First-principles data

crystal & system & functional & remark & Mo 3d5/2 core-level binding energy (CLBE, Fermi-level reference, aligned to one measured peak) [eV] & E$_B$(Mo 3d5/2) − E$_B$(substrate Mo 3d5/2) [eV] \\
\hline
Mo(110) (clean surface) & surface Mo atom (bonded to 10 Mo, and to Si of the adsorbate; level with the adsorbate-free surface's top heavy atom) beside reacted SiMe3Cl (split into C3H9Si (on Mo) and Cl (on Mo)), θ = 0.89 nm⁻² & RPBE ΔSCF on r2SCAN+rVV10 geometries & its lab check passed, but had no case like this; other products may be lower & 227.62 & -0.28 \\